When the reaction Co(iPr-dad)2(g) + 2 SiH3Cl(g) → CoSi2(s) + 2 iPr-dad(g) + 2 H2(g) + 2 HCl(g) (iPr-dad: 1,4-diisopropyl-1,4-diazabutadiene) is calculated with RPBE//rev-vdW-DF2 (remark: this method missed its lab check, putting depositions too far uphill), the electronic reaction energy ΔEr is -0.32 eV, the reaction Gibbs energy at 200 °C with all gaseous species at partial pressures of 1 bar is -2.38 eV, the reaction Gibbs energy at 300 °C with all gaseous species at partial pressures of 1 bar is -2.78 eV and the reaction Gibbs energy at 400 °C with all gaseous species at partial pressures of 1 bar is -3.17 eV.
We ran r2SCAN+rVV10//rev-vdW-DF2 on the reaction ScCp2Cl(g) + 2 SiH4(g) → ScSi(s) + 2 CpH(g) + SiH3Cl(g) + 3/2 H2(g) (remark: this method missed its lab check, putting depositions too far uphill) and found that its electronic reaction energy ΔEr is 1.93 eV, its reaction Gibbs energy at 200 °C with all gaseous species at partial pressures of 1 bar is 1.01 eV, its reaction Gibbs energy at 300 °C with all gaseous species at partial pressures of 1 bar is 0.81 eV and its reaction Gibbs energy at 400 °C with all gaseous species at partial pressures of 1 bar is 0.62 eV.
We ran rev-vdW-DF2 on the reaction 11 W(s) + W(C6H6)2(g) → 12 WC(s) + 6 H2(g) (remark: this method missed its lab check, putting depositions too far uphill) and found that its electronic reaction energy ΔEr is -8.59 eV, its reaction Gibbs energy at 200 °C with all gaseous species at partial pressures of 1 bar is -12.39 eV, its reaction Gibbs energy at 300 °C with all gaseous species at partial pressures of 1 bar is -12.88 eV and its reaction Gibbs energy at 400 °C with all gaseous species at partial pressures of 1 bar is -13.36 eV.
We ran optB88-vdW//rev-vdW-DF2 on the reaction ZrCl4(g) + 4 SiH2Cl2(g) → ZrSi2(s) + 2 SiCl2(g) + 8 HCl(g) (remark: this method missed its lab check, putting depositions too far uphill) and found that its electronic reaction energy ΔEr is 9.74 eV, its reaction Gibbs energy at 200 °C with all gaseous species at partial pressures of 1 bar is 6.46 eV, its reaction Gibbs energy at 300 °C with all gaseous species at partial pressures of 1 bar is 5.82 eV and its reaction Gibbs energy at 400 °C with all gaseous species at partial pressures of 1 bar is 5.19 eV.
When the reaction Ru(C2H5)Cp(CO)2(g) + 71/12 O3(g) → Ru(s) + 9 CO2(g) + 13/4 H2(g) + 7/4 H2O(g) is calculated with rev-vdW-DF2 (remark: this method missed its lab check, putting depositions too far uphill), the electronic reaction energy ΔEr is -44.16 eV, the reaction Gibbs energy at 200 °C with all gaseous species at partial pressures of 1 bar is -48.66 eV, the reaction Gibbs energy at 300 °C with all gaseous species at partial pressures of 1 bar is -49.53 eV and the reaction Gibbs energy at 400 °C with all gaseous species at partial pressures of 1 bar is -50.40 eV.
We ran RPBE//rev-vdW-DF2 on the reaction 2 Ni(PF3)4(g) + 27 AlH3(N(CH3)3)(g) → Ni2Al3(s) + 24 AlF(g) + 27 N(CH3)3(g) + 57/2 H2(g) + 8 PH3(g) (remark: this method missed its lab check, putting depositions too far uphill) and found that its electronic reaction energy ΔEr is 3.86 eV, its reaction Gibbs energy at 200 °C with all gaseous species at partial pressures of 1 bar is -37.35 eV, its reaction Gibbs energy at 300 °C with all gaseous species at partial pressures of 1 bar is -45.36 eV and its reaction Gibbs energy at 400 °C with all gaseous species at partial pressures of 1 bar is -53.35 eV.
When the reaction 14 Mo2N(s) + Mo(CO)6(g) → 6 Mo2C(s) + 3 MoO2(s) + 14 MoN(s) is calculated with r2SCAN+rVV10//rev-vdW-DF2 (remark: this method missed its lab check, putting depositions too far uphill), the electronic reaction energy ΔEr is -14.26 eV, the reaction Gibbs energy at 200 °C with all gaseous species at partial pressures of 1 bar is -11.66 eV, the reaction Gibbs energy at 300 °C with all gaseous species at partial pressures of 1 bar is -11.09 eV and the reaction Gibbs energy at 400 °C with all gaseous species at partial pressures of 1 bar is -10.51 eV.
When the reaction 6 Cu(s) + O3(g) → 3 Cu2O(s) is calculated with optB88-vdW//rev-vdW-DF2 (remark: not checked against measurements), the electronic reaction energy ΔEr is -6.18 eV, the reaction Gibbs energy at 200 °C with all gaseous species at partial pressures of 1 bar is -5.42 eV, the reaction Gibbs energy at 300 °C with all gaseous species at partial pressures of 1 bar is -5.28 eV and the reaction Gibbs energy at 400 °C with all gaseous species at partial pressures of 1 bar is -5.13 eV.